{"compound": "K2ScF5", "space_group": "C2/m", "method": "r2SCAN meta-GGA", "E_hull [meV/atom]": 0.0, "cohesive energy [eV per atom]": 4.96, "ρ_calc [g/cm^3]": 2.88}